DFT results

| formula | method | shortest bond from adsorbate Ir to surface Ir [Å] | shortest bond from adsorbate C to surface Ir [Å] | shortest bond from adsorbate O to surface Ir [Å] | longest Ir-C bond length within the adsorbate [Å] | longest C-C bond length within the adsorbate [Å] | Ir-O bond length within the adsorbate [Å] |
|---|---|---|---|---|---|---|---|
| IrO(CH2CHCHCH2)(ads) on Ir(211) | rev-vdW-DF2 | 2.62 | 2.10 | 1.91 | 2.17 | 1.49 | 1.98 |